Simulation summary

HSE06 run on Hf2SnSe6, neutral Se-on-Sn antisite in a sheet, 36-atom cell, from the pure elements finished: formation enthalpy = 1.83 eV
r²SCAN+SOC run on YAuBi2 in P4/mmm, neutral gold-on-yttrium antisite (AuY), 32-atom cell, from the pure elements finished: formation enthalpy = 2.83 eV
WC run on La2Rh3Co2B4 in Fmmm, neutral vacancy on the lanthanum sublattice (VLa), 33-atom cell, from the pure elements (remark: doubtful: it includes the strain energy of another functional's geometry) finished: formation enthalpy = 3.34 eV
GGA-PBEsol run on Nb4ZnAlC2 in P-6m2, neutral vacancy on the niobium sublattice (VNb) (site 1 of 2), 32-atom cell, from the pure elements finished: formation enthalpy = 4.25 eV
r²SCAN+SOC run on Hf4InGa in P4/mcc, neutral vacancy on the hafnium sublattice (VHf), 24-atom cell, from the pure elements (remark: doubtful: it includes the strain energy of another functional's geometry) finished: formation enthalpy = 2.99 eV
LDA run on Ca2Mg2CuP3 in P63/mmc, neutral magnesium-on-copper antisite (MgCu), 48-atom cell, from the pure elements (remark: doubtful: it includes the strain energy of another functional's geometry) finished: formation enthalpy = 0.50 eV
r²SCAN run on Ga3Al3N4As2 in P3m1, neutral vacancy on the arsenic sublattice (VAs) (next to 3 Al and 1 Ga), 36-atom cell, from the pure elements finished: formation enthalpy = -0.60 eV
r²SCAN run on Nb4MoGe3 in C2/c, neutral Mo-on-Ge antisite (next to 2 Ge and 8 Nb), 32-atom cell, from the pure elements finished: formation enthalpy = 1.94 eV